Computed values

initially clean W(110) with 1.2 H atoms added per nm², recoil ejection of WH from the surface, kick along the outward normal to the group WH as a whole with ligands that it shared with its neighbours, which has 10 W-W and 2 H-W bonds to the surface and whose W lies 1.10 Å below the highest atom, 0.85 nm² cell at 0 K | r2SCAN molecular dynamics (remark: this method missed its lab check on differences between elements' cohesive energies) | threshold recoil energy (at which the W leaves as W) 10.5 eV